Within r²SCAN, the neutral V(Bi) defect in rhombohedral BiFeO3 [R3c, #161] (supercell size: 40 atoms) is found to have a M_tot per cell of 1 μB and a highest spin moment of any atom of 3.734 μB.
The C(N) defect (next to 3 V) in Sb3V3N8 [R3, #146] (1 in every 16 substituted) was studied in GGA-PBE, where its M_tot per cell equals 0.997 μB and its highest spin moment of any atom equals 0.245 μB.
Within GGA-PBEsol, the Ga(Mg) defect (site 5 of 5) in CaMg5Te6 [Cm, #8] (10% Ga-doped) (remark: doubtful) is found to have a M_tot per cell of 0.335 μB and a highest spin moment of any atom of 0.076 μB.
The neutral V(Al) defect in AlTaN2O [Cc, #9] (supercell size: 40 atoms) was studied in GGA-PBE, where its M_tot per cell equals 3 μB and its highest spin moment of any atom equals 0.555 μB.